DFT results

(2×1) Si(100) with H on every dimer atom, one each, after 1.7 nm⁻² of the H is displaced by Cl (1.18 nm² cell) was studied in RPBE//r2SCAN+rVV10 (remark: r2SCAN+rVV10 missed its lab check on level shifts), where its change in the vacuum level from the unmodified surface, with potentials aligned deep in the slab equals 0.37 eV.

hydroxylated monoclinic HfO2(-111), with 2.3 terminal OH and 2.3 bridging OH per nm², after replacing 0.8 OH per nm² by Br (1.31 nm² cell) was studied in RPBE//r2SCAN+rVV10, where its change in the vacuum level from the unmodified surface, with potentials aligned deep in the slab equals -0.12 eV.